DFT-LDA predicts that a single GeSe sheet adopting the SnS crystal structure (at +2% biaxial strain, relaxed from a polar start) (remark: not checked against measurements) has a lattice constant along the armchair axis of 4.106 Å, a lattice constant along the zigzag axis of 3.991 Å, a thickness between its outer atomic planes of 2.58 Å, a polar displacement of the metals along the armchair axis of 0.299 Å, an in-plane 2D polarization of 312 pC/m and an effective charge of a metal atom over its polar displacement of 5.3 e. DFT-LDA predicts that a single SnSe sheet adopting the SnS crystal structure (at -2% biaxial strain, relaxed from a polar start) (remark: not checked against measurements; it has no polar well) has a lattice constant along the armchair axis of 4.113 Å, a lattice constant along the zigzag axis of 4.114 Å, a thickness between its outer atomic planes of 2.76 Å, a polar displacement of the metals along the armchair axis of -0.001 Å, a 2D stress along the armchair axis (positive if tensile) of -2.01 N/m and a 2D stress along the zigzag axis (positive if tensile) of -2.01 N/m. r2SCAN+rVV10 gives SnS-type monolayer SnS (at -2% strain along the zigzag axis with the other axis held, relaxed from a polar start) (remark: not checked against measurements) a lattice constant along the armchair axis of 4.336 Å, a lattice constant along the zigzag axis of 3.885 Å, a thickness between its outer atomic planes of 3.01 Å, a polar displacement of the metals along the armchair axis of 0.418 Å, an in-plane 2D polarization of 352 pC/m and an effective charge of a metal atom over its polar displacement of 4.4 e. DFT-LDA gives a single GeS sheet adopting the SnS crystal structure (relaxed from a polar start) (remark: not checked against measurements) a lattice constant along the armchair axis of 3.965 Å, a lattice constant along the zigzag axis of 3.715 Å, a thickness between its outer atomic planes of 2.41 Å, a polar displacement of the metals along the armchair axis of 0.320 Å, an in-plane 2D polarization of 357 pC/m and an effective charge of a metal atom over its polar displacement of 5.1 e. DFT-LDA predicts that a single SnTe sheet adopting the SnS crystal structure (at -1% biaxial strain, relaxed from a polar start) (remark: not checked against measurements; it has no polar well) has a lattice constant along the armchair axis of 4.392 Å, a lattice constant along the zigzag axis of 4.392 Å, a thickness between its outer atomic planes of 3.15 Å, a polar displacement of the metals along the armchair axis of 0.000 Å, a 2D stress along the armchair axis (positive if tensile) of -0.86 N/m and a 2D stress along the zigzag axis (positive if tensile) of -0.86 N/m.